{"compound": "TiCl4 adsorbed on diamond(111), with one H on each top C atom", "system": "coverage 1.14 per nm², intact", "method": "r2SCAN+rVV10", "remark": "the gap nearly closes, so it's sensitive to the cell and method", "min. nonbonded d(Ti···H), Ti in adsorbate, H in surface [Å]": 3.42, "largest adsorption-induced change in Ti-Cl bond length [Å]": 0.014}